First-principles data

compound; space group; case; method; remark; result
Nb4TaW; P2/m; -; TM; -; volume 17.4 Å³ per atom
Rb2PbO3; No. 36; in the Cs2PbO3 lattice; TPSSh; -; calculated smallest direct gap 2.280 eV
W (tungsten); No. 223; biaxial ε_∥ = -2.4%, (110) plane; rMS-RPBEl; -; density of states within about 0.2 eV of the Fermi level 0.315 states/eV per atom
ordered Sr0.5Ba0.5O2; No. 12; -; HSE06+BSE; -; "binding energy of the lowest direct exciton 1.468 eV; refractive index at 589 nm with excitons 1.863"
LiYS2; No. 141; -; r²SCAN; -; "lattice constant a 5.430 Å; lattice constant c 11.19 Å; density 3.222 g/cm³; mean distance to the nearest neighbour 2.716 Å"
ilmenite-type CuVO3; No. 148; -; HSE06; -; calculated band gap 1.74 eV
Sr2Mn2OSe2F2; I4/mmm; at 12 GPa; PBEsol+SOC; -; net moment 0.96 μB per atom
SrPbC4N4S4; C2; -; HSE06; without LO-TO splitting; top optical phonon 2144 cm⁻¹
Y2Sc2InN5; No. 71; -; PBEsol; -; mean electron mass 0.29 electron masses
AlScIn2N4; C2/m; -; r²SCAN; -; hole mass (harmonic mean over directions) 0.505 m_e
Ni2CuIn3; Cmmm; -; PBEsol; without LO-TO splitting; top optical phonon 247 cm⁻¹
Mo3Al5; No. 65; -; r²SCAN; -; "density of states within about 0.2 eV of the Fermi level 0.615 states/eV per atom; shear modulus (Hill average) 78.68 GPa; Young's modulus (Hill average) 204.3 GPa; Poisson's ratio (Hill average) 0.298; longitudinal speed of sound in a polycrystal 6.836 km/s; transverse speed of sound in a polycrystal 3.665 km/s"
AgRhCuSi; No. 216; in the IrRhCuSi lattice; HSE06; -; calculated band gap 0.00 eV
BaY; P63/mmc; -; PBEsol; -; "density of states within about 0.2 eV of the Fermi level 1.518 states/eV per atom; Drude plasma energy (mean over directions) 2.956 eV; Drude plasma energy (in the basal plane) 3.152 eV; Drude plasma energy (along c) 2.520 eV; resistivity times mean free path, ρλ (mean over directions) 17.43 10⁻¹⁶ Ω m²; resistivity times mean free path, ρλ (in the basal plane) 15.81 10⁻¹⁶ Ω m²"
CuAgMnSnSe4; No. 82; in the CuAgHgSnSe4 lattice; HSE06; -; net moment 0.62 μB per atom
CdSnZn2Te4; I-4; +0.75% uniaxial strain along [001]; r²SCAN+D3(BJ)-ATM; -; volume 33.7 Å³ per atom